HfO2 in Pca21, Y on Hf's site next to a vacancy of O, charge 0, spin 1/2, on the O site with 3 Hf at a mean 2.10 Å, about C1 symmetry, nucleus: Hf with 6 O at 2.03 to 2.20 Å, with the most spin by HSE06 (remark: hardly checked against measurements for such a metal; the electron may be partly the host's own; the orbital term is left out, and may be large; the isotropic part lacks core polarization) => ¹⁷⁷Hf Fermi contact hyperfine interaction 142 MHz, dipolar ¹⁷⁷Hf hyperfine coupling constant T (A∥ = a_iso + 2T) 10.8 MHz